- shorted HfO2-based FeCAP (Pca21 phase, (111) orientation) with Pd(111) electrodes, MFM stack with abrupt interfaces, single-domain FE of 6 cation layers, FCC palladium strained to the FE lattice, P counted from nonpolar cubic fluorite: r2SCAN+rVV10 (remark: not checked against measurements) second in-plane principal strain ε_2 of the electrode lattice-matched to the film (tension positive) -2.6 %, max. principal electrode strain for lattice matching to the film (tensile > 0) 0.0 %
- MFM capacitor at 0 V (ferroelectric: tetragonal P4mm PbZr0.5Ti0.5O3 (001), both electrodes: Pd (001)), cation-plane thickness 17, (Zr,Ti)O2 terminations, ordered Zr-Ti alloy, fcc palladium electrodes strained to the film, idealized abrupt single-domain model: r2SCAN+rVV10 (remark: not checked against measurements) second in-plane principal strain ε_2 of the electrode lattice-matched to the film (tension positive) 2.3 %, max. principal electrode strain for lattice matching to the film (tensile > 0) 2.3 %
- a shorted capacitor of polar (Pca21) ZrO2 (111) between Co(0001) electrodes, 6 cation planes thick, hcp Co strained to fit the film, abrupt single-domain model, polarization counted from cubic fluorite: r2SCAN+rVV10 (remark: not checked against measurements) second in-plane principal strain ε_2 of the electrode lattice-matched to the film (tension positive) -3.1 %, max. principal electrode strain for lattice matching to the film (tensile > 0) -0.5 %